Calculated properties

| Formula | Space group | Functional | Mean distance from the Y site to its 4 nearest neighbours [Å] |
|---|---|---|---|
| monoclinic Al3Ga2YN6 | Cm, no. 8 | DFT (PBEsol) | 2.264 |
| monoclinic YGa4InN6 | Cm, no. 8 | DFT (PBEsol) | 2.192 |
| YAl2N3 | Cm | DFT (PBE) | 2.195 |
| ScYGaN3 | Cm | DFT (PBEsol) | 2.226 |